Computed values

r2SCAN meta-GGA gives HfMnIr2 in Fm-3m a spin polarisation near the Fermi level of 44.62 % and a largest spin moment on one atom of 4.156 μB.
r2SCAN meta-GGA predicts that Mg7TiH16 in Fm-3m (remark: doubtful) has a spin polarisation near the Fermi level of -10.38 %.
r2SCAN meta-GGA predicts that the (110) surface of CrIr in P4/mmm (16.8 Å film) (remark: doubtful: the run may have ended in a false, metastable or unconverged electronic or spin state) has a spin polarisation near the Fermi level of 24.85 % and a largest spin moment on one atom of 3.189 μB.
BEEF-vdW gives a tetragonal FeRh$_{5}$Ga$_{4}$(110) slab in P4/mmm (4.2 Å thick) (remark: doubtful) a spin polarisation near the Fermi level of -22.26 %.
GGA-PBEsol predicts that the (110) surface of MnFe2CoNi2 in P4mm (5.2 Å film) (remark: doubtful) has a spin polarisation near the Fermi level of -33.98 %.
optB88-vdW gives a Fe-for-Sn substitution in trigonal NbSnS$_{2}$Se$_{2}$ in P-3m1 (1 out of 4) (remark: doubtful) a spin polarisation near the Fermi level of -28.24 % and a net spin moment of the cell of 1.311 μB.
HSE06 hybrid DFT predicts that a tetragonal FePt$_{5}$(110) slab in P4/mmm (7.7 Å thick) has a spin polarisation near the Fermi level of -6.06 % and a largest spin moment on one atom of 3.741 μB.
r²SCAN-L gives a neutral vacancy on the Ba sublattice (site 1 of 2) in tetragonal Ba$_{3}$Fe$_{2}$SnO$_{9}$ in P4/mmm (30 atoms/cell) (remark: doubtful) a spin polarisation near the Fermi level of -20.88 % and a net spin moment of the cell of 14.32 μB.
DFT-LDA predicts that a sheet of Fe2Ga2S5 in P63/mmc (1 layer) (remark: not the ground state) has a spin polarisation near the Fermi level of -65.88 % and a largest spin moment on one atom of 3.148 μB.
HSEsol predicts that a neutral Fe-on-Ti antisite in trigonal Ti$_{3}$FeAl$_{3}$Si$_{2}$ in P31m (27 atoms/cell) has a spin polarisation near the Fermi level of -3.30 % and a largest spin moment on one atom of 2.995 μB.
SCAN+rVV10 predicts that a Br-for-Cl substitution (6-fold site) in cubic Li$_{6}$FeCl$_{8}$ in Fm-3m (doped with 12.5% bromine) has a spin polarisation near the Fermi level of -100 %, a net spin moment of the cell of 4 μB and a largest spin moment on one atom of 3.604 μB.
optPBE-vdW predicts that a tetragonal FePd$_{2}$Cu(110) slab in P4/mmm (5.8 Å thick) (remark: doubtful) has a spin polarisation near the Fermi level of -73.12 %.